DFT results

| Formula | System | Functional | Remark | ¹⁷O quadrupolar coupling constant C_Q [MHz] | Electric-field-gradient (EFG) asymmetry η |
|---|---|---|---|---|---|
| amorphous InGaZnO4 of low density (5.53 g/cm³) | O atom (bonded to 1 Ga and 2 Zn at 1.76 to 1.97 Å), defect-free, quenched sample 7 | DFT-r2SCAN | such values missed their lab check; a learned potential made the glass; the sign means little, as η is near 1 | 5.07 | 0.90 |